Simulation summary

r²SCAN gives Ac8(AsO3)7(AsO4) [Pm] a net magnetization of 0.00 Bohr magnetons per atom. PBE gives tetragonal BaIrIn [P4/nmm] a net magnetization of 0.00 Bohr magnetons per atom. vdW-DF3-opt2 gives orthorhombic PbAl2O4 (lead aluminate) [Ama2] a net magnetization of 0.00 Bohr magnetons per atom. r²SCAN gives ThTcRuP2 [I-4m2] a net magnetization of 0.00 Bohr magnetons per atom.